r2SCAN gives MgV3O9 (C2/c) an energy of a vacancy of O in a face of -0.27 eV. r²SCAN+U gives Ba4CaTi5O15 (P4/mmm) (element: O) an energy of a vacancy of O in a face of 4.75 eV. r²SCAN+U gives FeO8W2Y (P-1, #2) an energy of a vacancy of O in a face of 5.15 eV. r2SCAN predicts that KO6U2 (Fm-3m, #225) has an energy of a vacancy of O in a face of 3.07 eV. r2SCAN gives O8Pb2Zr3 (C2/m, #12) (element: O, face: (1 0 0)) an energy of a vacancy of O in a face of 5.60 eV. r2SCAN gives DyO3V (Pnma, #62) an energy of a vacancy of O in a face of 5.26 eV. r²SCAN+U predicts that RbGdW2O8 (C2/c) has an energy of a vacancy of O in a face of 4.71 eV. r²SCAN+U predicts that CuNi9O10 (P-1) has an energy of a vacancy of O in a face of 4.28 eV. r²SCAN+U predicts that KO7V3 (Pmmn, #59) (element: O) has an energy of a vacancy of O in a face of 3.78 eV. r2SCAN gives ordered RaHf0.125Ti0.875O3 (I4mm, #107) (element: O, face: (1 0 0)) an energy of a vacancy of O in a face of 5.61 eV. r²SCAN+U predicts that FeMoO4 (P2/c) has an energy of a vacancy of O in a face of 3.82 eV.